{"compound": "In3AlO6", "space_group": "R3, rhombohedral", "system": "+5.4% shear strain between [1-100] and [0001]", "method": "PBE0@PBE", "calculated lowest direct bandgap [eV]": 3.833}